Compound  Case  Functional  Remark  sum of the lowest formation energy and the long-range migration barrier, charge +1 [eV]
hydrogen interstitial defect in amorphous In-Ga-Zn oxide of metal composition In:Ga:Zn = 5:1:3  simulation cell of 168 atoms, sample ID 5, Fermi level at the conduction band bottom, energies vs. ½H2  HSE06 (relaxed in HSE06)  a learned potential made the glass; the activation energy is too high, to judge by measurements; the highest saddle's energy is only estimated  -0.01
hydrogen interstitial defect in amorphous In-Ga-Sn oxide of metal composition In:Ga:Sn = 4:1:1  simulation cell of 155 atoms, sample ID 4, Fermi level at the conduction band bottom, energies vs. ½H2  r²SCAN  a learned potential made the glass; the activation energy is too high, to judge by measurements on In-Ga-Zn oxides  -0.23
interstitial H in amorphous In-Sn oxide (In:Sn = 5:1)  155-atom sample no. 6, Fermi level at the conduction band minimum, against ½H2  HSE06  a learned potential made the glass; the activation energy is too high, to judge by measurements on In-Ga-Zn oxides  -0.48
interstitial H in amorphous In-Hf oxide (In:Hf = 5:1)  155-atom sample no. 6, Fermi level at the conduction band minimum, against ½H2  HSE06 (relaxed in HSE06)  a learned potential made the glass; the activation energy is too high, to judge by measurements on In-Ga-Zn oxides  0.29